{"formula": "Mg4PdAl(100) slab", "sg": "I422, No. 97", "case": "thickness t = 10.1 Å", "xc": "hybrid DFT (HSE06)", "calculated band gap [eV]": 0.00}
{"formula": "CdHgS2(10-10) slab", "sg": "R-3m, No. 166", "case": "thickness t = 5.9 Å", "xc": "DFT (r2SCAN)", "surface formation energy [J/m²]": 0.33}
{"formula": "Ga4SnSb2Se", "sg": "I-42m, No. 121", "case": "Bi_Sb, substitution level 1/10", "xc": "N12", "remark": "doubtful: it includes the strain energy of another functional's geometry", "substitution energy E_sub [eV]": 0.47}
{"formula": "Sr2PtAl(11-20) slab", "sg": "R3m, No. 160", "case": "thickness t = 10.8 Å", "xc": "MS-B86bl", "density of states within about 0.2 eV of the Fermi energy [states/eV per atom]": 0.812}